formula & symmetry & method & remark & result \\
\hline
Fe3Sn2Pb & P-6m2 & PBEsol+DMFT & - & largest lasting moment of a d shell in the paramagnet 1.766 μB; largest instantaneous moment of a d shell 2.301 μB; mass enhancement of the quasiparticles 4.528 \\
Bi2Te3-type indium sesquitelluride & - & r2SCAN+rVV10 & without LO-TO splitting & top optical phonon 155 cm⁻¹ \\